Formula  Space group  System  Method  Remark  Result
VTiGe2  Cmmm  on the lattice of HfTiGe2  vdW-DF-C09  -  electronic density of states near the Fermi level (within about 0.2 eV) 0.869 states/eV per atom; avg. Fermi velocity vF 2.642 10⁵ m/s
Hf2MoN3  P-3m1  +2.4% biaxial strain in the (0001) plane  DFT (PBEsol)  -  electronic density of states near the Fermi level (within about 0.2 eV) 0.492 states/eV per atom
HfWS2Se2  P-6m2, No. 187  -  LDA (VWN)  -  electronic density of states near the Fermi level (within about 0.2 eV) 0.201 states/eV per atom
Cu3IrNb4  P4/mmm, No. 123  on the lattice of Zr4IrCu3  RPBE  -  electronic density of states near the Fermi level (within about 0.2 eV) 1.172 states/eV per atom
VRuLa2O6  P4/mmm, No. 123  at 2.5 GPa  WC  doubtful  electronic density of states near the Fermi level (within about 0.2 eV) 0.493 states/eV per atom; largest atomic spin magnetic moment 1.230 μB
AlTi  P-6m2, No. 187  -  AM05  -  electronic density of states near the Fermi level (within about 0.2 eV) 1.253 states/eV per atom; avg. Fermi velocity vF 2.976 10⁵ m/s; largest atomic spin magnetic moment 0.000 μB; E − E(CuPt-type) -63.90 meV atom⁻¹
full-Heusler AlFe2V  -  -4.5% uniaxial strain along [001]  DFT (PBEsol)  doubtful  electronic density of states near the Fermi level (within about 0.2 eV) 0.123 states/eV per atom
ordered Ge0.5Si1.5C3  Cm, No. 8  +2% biaxial strain in the (001) plane, other dimensions held  rSCAN  -  electronic density of states near the Fermi level (within about 0.2 eV) 0.150 states/eV per atom